trigonal HfTa2NbN4 (space group P3m1)
functional: LDA
remark: doubtful: it includes the strain energy of another functional's geometry
enthalpy of formation: -1.88 eV atom⁻¹

tetragonal MgAg2SnSe4 (space group I-42m), As_Se defect, 5% As
functional: r2SCAN
a: 5.910 Å
c-axis length: 12.50 Å
mean dopant–neighbour distance over the 4 closest atoms: 2.559 Å
volume change per atom: -0.511 %

Ag2ZnAlF7 weberite, Cd_Ag defect (8-fold site), 1 in 8
functional: r2SCAN
substitutional energy: -0.40 eV

Sc6Ni3PtCu6 (space group P-6)
functional: PET-OMat-S (machine-learned potential)
Voigt–Reuss–Hill shear modulus: 33.16 GPa
VRH-averaged elastic modulus E: 89.43 GPa
highest Γ-point phonon frequency of the simulation cell: 267.2 cm⁻¹
ΔH_mix relative to Sc3Ni2Cu3 (P-62m) and Sc3Pt2Cu3 (P-62m): 5.147 meV atom⁻¹
Poisson's ratio (Voigt–Reuss–Hill average): 0.349
polycrystalline P-wave velocity: 4.663 km/s

orthorhombic InGa4P4As (space group Imm2), Mg_Ga defect (site 3 of 4), 1 in 12
functional: HSE06
remark: doubtful: it includes the strain energy of another functional's geometry
substitutional energy: 0.83 eV

hexagonal ScPo (11-20) surface (space group P63/mmc), 6.0 Å film
functional: r2SCAN
surface energy σ: 0.36 J m⁻²

V4CuAgGa2 (space group Pm)
functional: PBEsol
mean atomic volume: 13.7 Å^3/atom

rhombohedral InAl2BP4 (space group R3m), V_B⁰ defect, 32-atom cell
functional: PBEsol
remark: doubtful
total magnetic moment per cell: 0.497 μ_B
largest local magnetic moment (spin contribution): 0.050 μ_B

cubic LaYAg2 (110) surface (space group Fm-3m), 5.2 Å film
functional: PBEsol
surface energy σ: 0.95 J m⁻²

trigonal Mg2SiO4 (space group P-3m1), B_Si defect, 1 in 6
functional: PBEsol
total magnetic moment per cell: 1 μ_B
largest local magnetic moment (spin contribution): 0.226 μ_B

B-type Sc2O3 (space group C2/m), Pt_Sc defect (site 3 of 3), 1 in 12
functional: vdW-DF-cx
remark: doubtful
theoretical widest DOS gap near the Fermi level E_F: 0.940 eV
measured: undoped Sc2O3 (Ia-3): band gap 5.7 eV

hexagonal Ti2SiN (space group P63/mmc), Bi_Si defect, 1 in 8
functional: HSE06
electronic density of states near the Fermi level (within about 0.4 eV): 0.396 states/eV per atom

monoclinic TiVCl6 (space group C2/m), Mn_V defect, 1 in 4
functional: optPBE-vdW
theoretical energy separation between the highest filled and lowest empty states: 0.118 eV

La2Rh5B4 (space group Fmmm)
functional: LAK
remark: doubtful: it includes the strain energy of another functional's geometry
enthalpy of formation: -0.70 eV atom⁻¹

monoclinic Ta2Ni5 (space group C2/c), Ta_i⁰ defect, 28-atom cell, Ni-rich
functional: HSE06
remark: doubtful: it includes the strain energy of another functional's geometry
E_f: 5.45 eV

orthorhombic Lu2TiO5 (001) surface (space group Cmcm), 5.1 Å film
functional: SCAN+rVV10
remark: doubtful: it includes the strain energy of another functional's geometry
surface energy σ: 1.76 J m⁻²

tetragonal HfMoSi4 (space group P4/mmm)
functional: PET-MAD-S 1.6 (machine-learned potential)
single-crystal elastic constant C44: 152.5 GPa
Poisson's ratio (Voigt–Reuss–Hill average): 0.207
polycrystalline P-wave velocity: 6.396 km/s
polycrystalline transverse sound velocity: 3.888 km/s
elastic Debye temperature θ_D: 524.0 K

TiCoGe, film with its surfaces parallel to the (10-10) planes, about 10 Å thick (on the ordered crystal's own axes), with Pd for the outermost Co
functional: SOGGA
work function: 4.78 eV

Bi2SSeI2, ultrathin sheet
functional: r2SCAN
remark: doubtful
ionization potential: 6.37 eV

monoclinic Y6C2N (010) surface (space group C2/m), 3.5 Å film
functional: HSE06
theoretical band gap E_g: 0.00 eV

Sr3PdCu (space group P21/m), (100) surface, 14.1 Å film
functional: r2SCAN
work function: 3.05 eV

Li3AgCu2P2S8 (space group C2)
functional: PBEsol
enthalpy of formation: -0.62 eV atom⁻¹

Y2CoMnO6 (space group P21/c), (010) surface, 11.1 Å film
functional: r2SCAN
remark: doubtful: the run may have ended in a false, metastable or unconverged electronic or spin state
work function: 4.54 eV

orthorhombic YAlO3, In_Al defect, 12.5% In
functional: HSE06
a: 5.420 Å
cell parameter along the b axis: 7.445 Å
c-axis length: 5.208 Å
mean dopant–neighbour distance over the 6 closest atoms: 2.093 Å
volume change per atom: 3.721 %

tetragonal Pd5Au2Cu (space group I4/mmm), Pd_Au⁰ defect, 32-atom cell, from the pure elements
functional: PET-OMAD-S (machine-learned potential)
E_f: 0.20 eV

orthorhombic In5Al (space group Cmmm), V_In⁰ defect (site 1 of 3), 36-atom cell, Al-rich
functional: optPBE-vdW
remark: doubtful: it includes the strain energy of another functional's geometry
E_f: -0.03 eV

W6S8TeSe3 (space group Cm)
functional: r²SCAN+D3(BJ)
remark: doubtful: it includes the strain energy of another functional's geometry
enthalpy of formation: -0.78 eV atom⁻¹

C4N2H12Br (space group P21/c)
functional: HLE16
theoretical band gap E_g: 6.39 eV

tetragonal Ca2Pt3PdAl4 (space group P-4m2)
functional: HSE06
electronic density of states near the Fermi level (within about 0.4 eV): 0.387 states/eV per atom

SrBiSe2F, Si substituting for Bi in a sheet, 1 in 4
functional: r2SCAN
remark: doubtful: the cells may differ in a second way, such as a distortion that only some of them made, so their differences needn't come from the stated change
a: 4.159 Å
thickness d from the bottommost to the topmost atom: 11.51 Å
relative change in area per atom: 1.274 %

MgCoGe (space group P4/nmm), (100) surface, 5.8 Å film
functional: PBEsol+DMFT
largest paramagnetic-state d-shell local moment at long times: 0.326 μ_B
maximum equal-time d-shell moment: 1.410 μ_B
mass enhancement m*/m: 1.434

hexagonal Y6PdBi2 (10-10) surface (space group P-62m), 14.5 Å film
functional: PBEsol
electronic density of states near the Fermi level (within about 0.2 eV): 1.357 states/eV per atom